First-principles data

- SrAl<sub>2</sub>O<sub>7</sub>B<sub>2</sub> (space group #155): DFT-r2SCAN total magnetic moment per atom 0.00 Bohr magnetons per atom
- RbCaI3 (space group Pnma): DFT-r2SCAN total magnetic moment per atom 0.00 Bohr magnetons per atom
- CdPb<sub>2</sub>F<sub>6</sub> (space group #71): DFT-r2SCAN total magnetic moment per atom 0.00 Bohr magnetons per atom
- PbCsSF (space group #31): DFT-r2SCAN total magnetic moment per atom 0.00 Bohr magnetons per atom
- AlYN<sub>2</sub> (space group #156): r2SCAN+rVV10 total magnetic moment per atom 0.00 Bohr magnetons per atom
- Pb<sub>3</sub>Pt<sub>2</sub>Li (space group #160): DFT-r2SCAN total magnetic moment per atom 0.00 Bohr magnetons per atom
- TiBF (space group #164): r2SCAN+rVV10 total magnetic moment per atom 0.00 Bohr magnetons per atom
- Pd<sub>2</sub>RbCsTe<sub>4</sub> (space group #166): r2SCAN+rVV10 total magnetic moment per atom 0.00 Bohr magnetons per atom
- WReAl (space group P4/mmm): DFT-r2SCAN total magnetic moment per atom 0.00 Bohr magnetons per atom
- Ba5Ca3Nb9O27 (space group R3): DFT-r2SCAN total magnetic moment per atom 0.00 Bohr magnetons per atom
- CsPdTlSb2 (space group Cmcm): r2SCAN+rVV10 total magnetic moment per atom 0.00 Bohr magnetons per atom
- In<sub>2</sub>Ca<sub>4</sub>N (space group #141): r2SCAN+rVV10 total magnetic moment per atom 0.00 Bohr magnetons per atom
- K2BrCl5 (space group P21/m): r2SCAN+rVV10 total magnetic moment per atom 0.00 Bohr magnetons per atom
- Sb2SiS4F4 (space group C2): r2SCAN+rVV10 total magnetic moment per atom 0.00 Bohr magnetons per atom
- Ga<sub>2</sub>Sr<sub>2</sub>S (space group #166): DFT-r2SCAN total magnetic moment per atom 0.00 Bohr magnetons per atom
- HgPdBa (space group #194): DFT-r2SCAN total magnetic moment per atom 0.00 Bohr magnetons per atom
- Ga<sub>3</sub>Zn<sub>2</sub>Li<sub>2</sub>P<sub>5</sub> (space group #119): r2SCAN+rVV10 total magnetic moment per atom 0.00 Bohr magnetons per atom
- AlCu<sub>3</sub>Li<sub>2</sub> (space group #189): DFT-r2SCAN total magnetic moment per atom 0.00 Bohr magnetons per atom
- lithium sulfocyanate (LiSCN) (space group #59): r2SCAN+rVV10 total magnetic moment per atom 0.00 Bohr magnetons per atom
- KAu4In4 (space group I4/m): r2SCAN+rVV10 total magnetic moment per atom 0.00 Bohr magnetons per atom
- Al<sub>2</sub>Be<sub>3</sub>Na<sub>2</sub>F<sub>14</sub> (space group #11): r2SCAN+rVV10 total magnetic moment per atom 0.00 Bohr magnetons per atom
- Sr3AlN (space group Pm-3m): DFT-r2SCAN total magnetic moment per atom 0.00 Bohr magnetons per atom
- In2P2O7 (space group P21/c): DFT-r2SCAN total magnetic moment per atom 0.00 Bohr magnetons per atom
- SnPt<sub>4</sub>RhP (space group #123): DFT-PBEsol total magnetic moment per atom 0.00 Bohr magnetons per atom